First-principles data

cubic Rb3SF in Pm-3m
functional: MS2
median energy of optical transitions: 6.316 eV

rhombohedral HgWF6 in R-3
functional: HSE06+BSE
median energy of optical transitions: 4.485 eV

alpha-carbon monoxide in P2_13, uniaxially strained by -2.4% along [001]
functional: r²SCAN+D3(BJ)
median energy of optical transitions: 10.91 eV
uniaxial stress (+ tensile, − compressive): -0.045 GPa